compound  symmetry  case  theory  remark  result  expt.
β-AgGaO2  -  +3.6% shear strain between [001] and [010]  PET-OMat-S (machine-learned potential)  -  strain energy per atom 1.136 meV/atom; tangential stress 0.709 GPa  -
Cu3IrCd8  Pm-3m  -  PBEsol  -  volume per atom 20 Å3/atom  -
Nb3O9Pb2Sn  Cmmm, no. 65  +2.25% shear strain between [100] and [001]  PET-OMAD-S (machine-learned potential)  -  strain energy per atom 0.598 meV/atom; tangential stress 0.661 GPa  -
BaEu4Y4  I4/mmm, no. 139  -  PBEsol  -  softest optical mode frequency at q = 0 (negative if unstable) 60.70 1/cm  -
SSeTl  P21/c, no. 14  at 1.5 GPa  r²SCAN+D3(BJ)  -  calculated energy band gap 0.6 eV  -
MoO6RbTe  P-31c, no. 163  -  r²SCAN-L  -  density of states within about 0.4 eV of the Fermi energy 0.186 states/eV per atom  -
Co2FeNi2Pt  Amm2, no. 38  Amm2 order with 71% unlike pairs  PET-OMat-S (machine-learned potential)  -  volume per atom 12 Å3/atom  -
AlCr2InSe6  Cm, no. 8  spins alternating (001) planes  r²SCAN+rVV10  -  net magnetic moment μ 0.0 μ_B/atom  -
Al3As3Ga4P4  Imm2, no. 44  -  HSE06  -  volume per atom 21 Å3/atom  -
BaO6OsSb  P312, no. 149  -  MS-B86bl  -  maximum site-projected spin moment 2.061 μ_B; 50th-percentile optical transition energy 7.118 eV  -
MgBAsO5  P3121  -  r²SCAN  doubtful  direction-averaged hole mass mh (harmonic mean) 1.822 m_0  -
MnPd4Pt  C2/m, no. 12  +3% biaxial strain in the (001) plane  PBEsol  -  maximum distance from Pt to its first-shell neighbors 2.830 Å; strain perpendicular to the (001) plane -2.420 %  -
BFe5Pb2  I4/mcm, no. 140  -  r²SCAN  -  ΔHf 0.4 eV/atom  -
AuHfNi4  F-43m, no. 216  -  AM05  -  volume per atom 13 Å3/atom  -
N3PZn2  Cmc21, no. 36  -  PBEsol  -  electron effective mass m* 0.33 m_0  -
Fe2MgMnN  P4/mmm, no. 123  -1% biaxial strain in the (001) plane  PBEsol  -  strain perpendicular to the (001) plane 0.577 %  -
Li2Sb4Sr3Zn2  P-3m1, no. 164  -  MACE-MPA-0 (machine-learned potential)  without LO-TO splitting  highest-frequency Γ mode without LO–TO splitting 355 1/cm  -
CdI3  C2, no. 5  -  r²SCAN  -  volume per atom 46 Å3/atom  -
ordered Ba0.5Sr0.5Zn  R3m, no. 160  -  LDA  -  ΔHf -0.2 eV/atom  -
MnCu2NiTe4  P-42m  -  r²SCAN  -  density 6.352 g cm⁻³; average nearest-neighbor distance 2.542 Å; a 5.841 Å; unit cell dimension c 5.755 Å; mean bond length between the Ni site and its 4 nearest neighbours 2.505 Å  -
Ti3TaAl2N2  P-3m1  -  PBEsol  -  volume per atom 13 Å3/atom  -
Ta15Co  Cmmm  -  SevenNet-0 (machine-learned potential)  -  Hill shear modulus 19.80 GPa; VRH-averaged elastic modulus E 57.50 GPa; Poisson's ratio from the Hill-averaged bulk and shear moduli 0.452; speed of sound (longitudinal, polycrystalline) 3.755 km s⁻¹; transverse wave speed cT in a polycrystalline solid 1.107 km s⁻¹; elastic Debye temperature θD 143.8 K  -
AuCuO  P21/m, no. 11  -0.5% biaxial strain in the (100) plane  PBEsol  -  strain energy per atom 0.101 meV/atom; average in-plane stress (σxx + σyy)/2 (tensile > 0) -0.172 GPa  -
MgZn4S3Se2  R3m  -  LAK  -  direction-averaged hole mass mh (harmonic mean) 0.477 m_0  -
C26H8Br2F14N2O4  P-1, no. 2  at 1 GPa  HSE06+D3  doubtful  direction-averaged hole mass mh (harmonic mean) 4.760 m_0  -
Lu2SeSi  R-3m, no. 166  -  PET-OMat-S (machine-learned potential)  -  stiffness matrix element C44 59.66 GPa; Poisson's ratio from the Hill-averaged bulk and shear moduli 0.239; speed of sound (longitudinal, polycrystalline) 3.943 km s⁻¹; transverse wave speed cT in a polycrystalline solid 2.309 km s⁻¹; elastic Debye temperature θD 266.9 K  -
Ba5Se4Te  I4/m  on the lattice of Sr5Se4Te  HSE06  -  calculated minimum direct band gap 2.286 eV  -
Ag3Pd3Sn2  R3m, no. 160  -  PBEsol  -  volume per atom 17 Å3/atom  -
NaO3Sb  Cmcm, no. 63  -1% uniaxial strain along [010]  r²SCAN  -  a 7.638 Å; unit-cell parameter b 7.640 Å; unit cell dimension c 7.769 Å; density 5.648 g cm⁻³; average nearest-neighbor distance 2.047 Å; distance from antimony to the closest atom in its first coordination shell 1.962 Å  unstrained NaO3Sb (R-3): density 4.8 g/cm³ (powder, commercial grade, about 95% pure)
AgGa2PSe2  I-4m2  +1% biaxial strain in the (001) plane, other dimensions held  HSE06  -  calculated minimum direct band gap 1.230 eV; strain energy per atom 1.888 meV/atom; average in-plane stress (σxx + σyy)/2 (tensile > 0) 1.351 GPa  -
AmBr3  P63/m, no. 176  -  r²SCAN  -  net magnetic moment μ 1.5 μ_B/atom  -
Cs2AuH5  I4mm  -3% biaxial strain in the (001) plane, other dimensions held  HSE06  -  calculated energy band gap 2.2 eV  -